Calculated properties

orthorhombic CoSi₂Y in Cmcm, lattice parameters set to LaCoSi₂ values; r2SCAN meta-GGA; density of electronic states g(E) within roughly 0.2 eV on either side of the Fermi level: 0.480 states/eV per atom
monoclinic Ge₂NbSi₂W in C2/m, external pressure of 5 GPa; DFT (PBEsol); density of electronic states g(E) within roughly 0.2 eV on either side of the Fermi level: 0.253 states/eV per atom
cubic NNi₈ in Fm-3m; DFT (PBEsol); density of electronic states g(E) within roughly 0.2 eV on either side of the Fermi level: 1.393 states/eV per atom; spin polarization near EF: -41.16 %; GH: 74.17 GPa; polycrystalline Young's modulus (Hill): 200.7 GPa; c11: 304.0 GPa; c12: 188.8 GPa
tetragonal Ag₂BaP₂ in I4/mmm; r2SCAN meta-GGA; density of electronic states g(E) within roughly 0.2 eV on either side of the Fermi level: 0.200 states/eV per atom